DFT results

At the DFT-r2SCAN level, AuGe$_{4}$P$_{2}$ (C2/m, No. 12) shows a mean distance from the Ge site to its first shell of neighbours of 2.559 Å.